Calculated properties

## orthorhombic SrCa2As2P [No. 38]
GGA-PBEsol results
volume: 26.3 Å³/atom

## cubic Ba3ScO [No. 221]
LAK results
volume: 37.1 Å³/atom

## monoclinic MnAsS4 [No. 12]
r²SCAN+rVV10 results
volume: 19.2 Å³/atom

## rhombohedral SmTlSe2 [No. 166]
GGA-PBEsol results
volume: 28.8 Å³/atom